Simulation summary

rhombohedral LaAlO3 (R-3c), N on O's site next to a vacancy of O; DFT-HSE06 (remark: shallow levels aren't counted); lower limit of the stable charge-state range -1 e